Calculated properties

amorphous CaMgSi2O6 network, reaction Mg-O + HF → Mg-F + H-O of one molecule with one Mg-O bond, at one 1.92 Å bond picked as typical, with the attacked Mg bonded to 4 O, and the leaving O to 1 Si, 1 Mg and 1 Ca at angles of 128° and 133° to the bond, in the product by r2SCAN+rVV10 (remark: a learned potential made the glass; other bonds change too; the molecule falls apart with no barrier; the attacked bond doesn't fully break) -> Bader charge of the attacked Mg 1.70 e, Bader charge of the leaving O -1.53 e, Bader charge of the molecule's F -0.88 e, Bader charge of the transferred H 0.68 e